Simulation summary

| Formula | System | Method | Remark | Reaction energy (from the separated reactants to the separated products) [eV] | Reaction energy (from the separated reactants to the separated products, at the best site found) [eV] | Reaction energy (from the separated reactants to the adsorbed products, before desorption) [eV] |
|---|---|---|---|---|---|---|
| amorphous SiO2 with 2.1 OSiMe3 and 2.1 OH per nm² | etch step (*O)3Si(OH) + HF(g) + NH3(g) → (*O)2SiF(OH) + *OH + NH3(g) (HF breaking the Si-O back bond, with NH3 as the proton's relay), at the Si that starts bonded to O at 1.60, O at 1.61, O at 1.62 and O at 1.65 Å, whose 1.61 Å bond breaks, 1.45 nm² cell | r2SCAN+rVV10 | not checked against measurements; one patch of a glass that a learned potential made; one site of one small amorphous model | 0.70 | -1.02 | 0.07 |